Calculated properties

thermal Cu ALD on Cu(111) using Cu(P(CH₃)₃)Cp followed by NH₃, doses: 10 Pa for 2 s then 100 Pa for 10 s, with 5 s purges by a mean-field microkinetic model on optB88-vdW//rev-vdW-DF2 (worse than guessing on published processes) (remark: this model missed its lab check; the precursor already loosens a ligand as it lands; the model has no sink for the precursor's carbon, so any that stays limits growth; no growth of Cu, with solid C favoured; that may be false, as this functional puts deposition too far uphill; not yet steady) -> net growth per cycle (GPC) of Cu at 400 °C 0.13 atoms/nm²